First-principles data

crystal; case; method; remark; ²H NMR quadrupolar coupling parameter C_Q [MHz]; quadrupolar asymmetry parameter η_Q
low-density a-InGaZnO₄ (ρ = 4.75 g/cm³); "H atom (neighbours Zn at 1.77 Å (which has 3 O), In at 1.91 Å (4 O); nearest O at 2.80 and 2.83 Å) at an O vacancy holding one H (charge -1; as H on metal; the missing O was bonded to 1 In and 3 Zn; nearest metals Zn at 1.7 Å, In at 2.0 Å, Zn at 2.3 Å, Zn at 3.1 Å and Zn at 3.2 Å)"; HSE06 on r²SCAN geometries; "such values missed their lab check, which had only other elements; a learned potential made the glass; it may ionize in a larger cell; metals trap two of the electrons, and in HSE06 such forms are almost never as stable as charge +1"; 0.047; 0.53
a-InGaZnO (In:Ga:Zn = 1:3:2); "H atom (neighbours Ga at 1.72 Å (which has 3 O), In at 1.83 Å (4 O); nearest O at 2.65 and 2.75 Å) at an O vacancy holding one H (charge -1; as H on metal; the missing O was bonded to 2 In, 1 Ga and 1 Zn; nearest metals Ga at 1.8 Å, In at 1.9 Å, Zn at 2.6 Å, In at 3.0 Å and Ga at 3.6 Å)"; r2SCAN meta-GGA; "such values missed their lab check, which had only other elements; a learned potential made the glass; it may ionize in a larger cell; metals trap two of the electrons, and in HSE06 such forms are almost never as stable as charge +1"; 0.065; 0.36
amorphous In-Ga-Zn oxide (In:Ga:Zn = 3:2:1); "H atom (neighbours In at 1.79 Å (which has 4 O); nearest O at 2.69 and 2.86 Å) at an O vacancy holding one H (charge -1; as H on metal; the missing O was bonded to 2 In, 1 Ga and 1 Zn; nearest metals Ga at 2.1 Å, In at 2.1 Å, Zn at 2.4 Å, In at 2.5 Å and In at 3.6 Å)"; LAK on r²SCAN geometries; "such values missed their lab check, which had only other elements; a learned potential made the glass; metals trap two of the electrons, and in HSE06 such forms are almost never as stable as charge +1; includes a lasting rearrangement of the glass"; 0.056; 0.03
a-InGaZnO (In:Ga:Zn = 2:2:1); "H atom (of a hydroxyl; nearest O at 1.004 and 1.61 Å; its O has Ga at 1.83 Å (which has 4 O), In at 2.16 Å (6 O)) at interstitial H (charge +1; as a hydroxyl; nearest metals Ga at 2.3 Å, Ga at 2.5 Å, Ga at 2.6 Å, In at 2.7 Å and In at 3.5 Å)"; HSE06 on r²SCAN geometries; "such values missed their lab check, which had only other elements; a learned potential made the glass; includes a lasting rearrangement of the glass"; 0.180; 0.09
indium gallium oxide (amorphous, 1 In per 1 Ga); "H atom (neighbours Ga at 1.62 Å (which has 3 O), In at 2.01 Å (5 O); nearest O at 2.65 and 2.71 Å) at an O vacancy holding one H (charge +1; as H on metal; the missing O was bonded to 1 In and 2 Ga; nearest metals Ga at 1.7 Å, In at 2.2 Å, Ga at 2.8 Å, In at 3.4 Å and Ga at 3.6 Å)"; r2SCAN meta-GGA; "such values missed their lab check, which had only other elements; a learned potential made the glass; includes a lasting rearrangement of the glass"; 0.081; 0.17
a-InGaZnO (In:Ga:Zn = 1:1:2); "H atom (neighbours Ga at 1.70 Å (which has 3 O), Ga at 1.76 Å (3 O); nearest O at 2.60 and 2.73 Å) at an O vacancy holding one H (charge +1; as H on metal; the missing O was bonded to 2 Ga and 1 Zn; nearest metals Ga at 1.8 Å, Ga at 2.1 Å, Ga at 3.2 Å, Zn at 3.4 Å and Zn at 3.4 Å)"; HSE06 on r²SCAN geometries; "such values missed their lab check, which had only other elements; a learned potential made the glass; includes a lasting rearrangement of the glass"; 0.076; 0.25
indium gallium oxide (amorphous, 1 In per 2 Ga); "H atom (neighbours In at 1.77 Å (which has 5 O), In at 2.10 Å (5 O); nearest O at 2.48 and 2.65 Å) at an O vacancy holding one H (charge -1; as H on metal; the missing O was bonded to 4 In; nearest metals In at 2.0 Å, In at 2.1 Å, In at 2.2 Å, In at 2.8 Å and Ga at 3.3 Å)"; r2SCAN meta-GGA; "such values missed their lab check, which had only other elements; a learned potential made the glass; metals trap two of the electrons, and in HSE06 such forms are almost never as stable as charge +1"; 0.055; 0.41
a-InGaZnO (In:Ga:Zn = 4:2:3); "H atom (neighbours In at 1.75 Å (which has 4 O), In at 2.09 Å (5 O); nearest O at 2.41 and 2.52 Å) at interstitial H (charge -1; as H on metal; nearest metals In at 1.7 Å, In at 2.1 Å, Zn at 2.9 Å, Ga at 3.0 Å and In at 3.1 Å)"; r2SCAN meta-GGA; "such values missed their lab check, which had only other elements; a learned potential made the glass; usually not the lowest form at this charge"; 0.067; 0.14
amorphous-phase Ga₂O₃; "H atom (of a hydroxyl; nearest O at 0.981 and 1.54 Å; its O has Ga at 1.93 Å (which has 5 O), Ga at 1.96 Å (5 O)) at interstitial H (charge -1; as a hydroxyl; nearest metals Ga at 2.4 Å, Ga at 2.5 Å, Ga at 2.5 Å, Ga at 2.6 Å and Ga at 2.7 Å)"; LAK on r²SCAN geometries; "such values missed their lab check, which had only other elements; a learned potential made the glass; metals trap two of the electrons, and in HSE06 such forms are almost never as stable as charge +1; includes a lasting rearrangement of the glass"; 0.221; 0.04
amorphous Ga-Zn oxide (Ga:Zn = 1:2); "H atom (of a hydroxyl; nearest O at 0.973 and 1.95 Å; its O has Zn at 1.93 Å (which has 4 O), Zn at 2.00 Å (4 O)) at interstitial H (charge -1; as a hydroxyl; nearest metals Zn at 2.5 Å, Zn at 2.7 Å, Zn at 2.8 Å, Ga at 2.9 Å and Ga at 3.0 Å)"; HSE06 on r²SCAN geometries; "such values missed their lab check, which had only other elements; a learned potential made the glass; it may ionize in a larger cell; metals trap two of the electrons, and in HSE06 such forms are almost never as stable as charge +1"; 0.269; 0.08
a-InGaZnO (In:Ga:Zn = 5:1:3); "H atom (neighbours In at 1.86 Å (which has 4 O), In at 2.08 Å (5 O); nearest O at 2.81 and 2.92 Å) at an O vacancy holding two H (charge 0; as two H on metals; the missing O was bonded to 3 In and 1 Zn; nearest metals In at 1.9 Å, In at 2.5 Å, In at 2.5 Å, Zn at 2.6 Å and In at 3.6 Å)"; r2SCAN meta-GGA; "such values missed their lab check, which had only other elements; a learned potential made the glass"; 0.057; 0.09
amorphous In-Ga-Zn oxide (In:Ga:Zn = 2:1:1); "H atom (neighbours Ga at 1.76 Å (which has 4 O), In at 2.08 Å (5 O); nearest O at 2.53 and 2.58 Å) at interstitial H (charge -1; as H on metal; nearest metals Ga at 1.8 Å, In at 2.1 Å, Zn at 2.6 Å, Zn at 2.7 Å and In at 3.0 Å)"; LAK on r²SCAN geometries; "such values missed their lab check, which had only other elements; a learned potential made the glass; usually not the lowest form at this charge"; 0.051; 0.16
a-InGaZnO (In:Ga:Zn = 3:1:2); "H atom (neighbours Zn at 1.67 Å (which has 4 O), In at 1.81 Å (5 O); nearest O at 2.48 and 2.73 Å) at an O vacancy holding one H (charge -1; as H on metal; the missing O was bonded to 2 In, 1 Ga and 1 Zn; nearest metals Ga at 1.9 Å, Zn at 1.9 Å, In at 2.1 Å, In at 2.3 Å and In at 3.7 Å)"; r2SCAN meta-GGA; "such values missed their lab check, which had only other elements; a learned potential made the glass; metals trap two of the electrons, and in HSE06 such forms are almost never as stable as charge +1"; 0.083; 0.14
gallium zinc oxide (amorphous, 1 Ga per 1 Zn); "H atom (of a hydroxyl; nearest O at 0.970 and 2.48 Å; its O has Zn at 1.95 Å (which has 4 O), Zn at 1.95 Å (4 O), Zn at 2.35 Å (4 O)) at interstitial H (charge +1; as a hydroxyl; nearest metals Zn at 2.3 Å, Zn at 2.4 Å, Zn at 2.5 Å, Zn at 2.8 Å and Zn at 3.2 Å)"; r2SCAN meta-GGA; "such values missed their lab check, which had only other elements; a learned potential made the glass"; 0.287; 0.04
a-InGaZnO (In:Ga:Zn = 3:1:1); "H atom (neighbours In at 1.70 Å (which has 3 O); nearest O at 2.33 and 2.49 Å; H at 2.29 Å) at an O vacancy holding two H (charge 0; as two H on metals; the missing O was bonded to 3 In and 1 Ga; nearest metals Ga at 1.8 Å, In at 2.3 Å, In at 2.7 Å, In at 2.7 Å and In at 3.4 Å)"; r2SCAN meta-GGA; "such values missed their lab check, which had only other elements; a learned potential made the glass"; 0.073; 0.10
a-InGaZnO (In:Ga:Zn = 5:1:6); "H atom (neighbours Ga at 1.83 Å (which has 4 O), In at 1.87 Å (4 O), Zn at 2.03 Å (4 O); nearest O at 2.40 and 2.62 Å) at an O vacancy holding one H (charge +1; as H on metal; the missing O was bonded to 1 In, 1 Ga and 2 Zn; nearest metals Ga at 1.8 Å, Zn at 2.0 Å, In at 2.1 Å, Zn at 2.7 Å and Zn at 3.0 Å)"; HSE06 on r²SCAN geometries; "such values missed their lab check, which had only other elements; a learned potential made the glass"; 0.052; 0.55